Calculated properties

When Sc2Sb (space group P4/nmm) is calculated with PBEsol, the resistivity times mean free path, ρλ (along c) is 86.66 10⁻¹⁶ Ω m².
When Ti3Ag2Ga (space group #123) is calculated with PBEsol, the resistivity times mean free path, ρλ (along c) is 30.70 10⁻¹⁶ Ω m², the Poisson's ratio (Hill average) is 0.328, the longitudinal speed of sound in a polycrystal is 5.125 km/s, the transverse speed of sound in a polycrystal is 2.591 km/s and the elastic Debye temperature is 343.9 K.
When NbV2Rh3 (space group #123) is calculated with r2SCAN, the resistivity times mean free path, ρλ (along c) is 7.983 10⁻¹⁶ Ω m².
We ran r2SCAN on Au2B (space group #194) (at the lattice parameters of Pt2B) and found that its resistivity times mean free path, ρλ (along c) is 7.696 10⁻¹⁶ Ω m².
When Sr3InO (space group Pm-3m) (+2% biaxial strain in the (001) plane, other dimensions held) is calculated with r2SCAN, the resistivity times mean free path, ρλ (along c) is 19.49 10⁻¹⁶ Ω m², the energy relative to the unstrained cell is 5.658 meV/atom and the mean in-plane stress, positive in tension is 1.559 GPa.
When SrPtCuZn (space group #160) is calculated with r2SCAN, the resistivity times mean free path, ρλ (along c) is 40.85 10⁻¹⁶ Ω m².
When ScZrRuCu (space group P4mm) is calculated with r2SCAN, the resistivity times mean free path, ρλ (along c) is 9.140 10⁻¹⁶ Ω m².
We ran r2SCAN on YAu2As2 (space group P-3m1) and found that its resistivity times mean free path, ρλ (along c) is 15.06 10⁻¹⁶ Ω m².
When Mo4WRu (space group P4/mmm) is calculated with r2SCAN, the resistivity times mean free path, ρλ (along c) is 13.94 10⁻¹⁶ Ω m².
When SrMgAl4 (space group #191) (at the lattice parameters of SrMgGa4) is calculated with r2SCAN, the resistivity times mean free path, ρλ (along c) is 17.78 10⁻¹⁶ Ω m².
When AlB2-type MgB2 (space group #191) is calculated with r2SCAN+D3(BJ), the resistivity times mean free path, ρλ (along c) is 10.54 10⁻¹⁶ Ω m².
When Ca2Ni (space group I4/mcm) (on the lattice of Ca2Rh) is calculated with r2SCAN, the resistivity times mean free path, ρλ (along c) is 18.46 10⁻¹⁶ Ω m².